| Crystal | Case | Method | Remark | ⁷¹Ga quadrupolar coupling constant C_Q [MHz] |
|---|---|---|---|---|
| amorphous In-Ga-Zn-O (In:Ga:Zn = 3:2:1) | Ga atom (bonded to 4 O at 1.83 to 1.90 Å), defect-free, quenched sample 3 | LAK on r2SCAN geometries | such values missed their lab check; a learned potential made the glass | -17.5 |